Ca<sub>2</sub>NiPtO<sub>6</sub> in P2<sub>1</sub>/c / r2SCAN+U / mean phonon frequency: 320 cm-1 / Debye temperature of the mean phonon frequency: 614 K / widest phonon gap: 20 cm-1 / zero point energy: 59.5 meV/atom / isochoric specific heat at 298 K: 0.466 J/(g K)
ScGeNbO<sub>6</sub> in P4<sub>2</sub>nm / HSE06 / electronic permittivity: 4.54 / refractive index: 2.13 / birefringence: 0.107 / reflectance below the gap: 0.130 / electronic polarisability: 12.8 Å³ per formula unit
FeTaO<sub>4</sub> in P2/c / r2SCAN+U / mean phonon frequency (Fe): 243 cm-1 / mean phonon frequency (Ta): 176 cm-1 / mean phonon frequency (O): 460 cm-1
Mg2CdSe3 in Cc / r2SCAN+rVV10 / volume: 26.8 Å³ per atom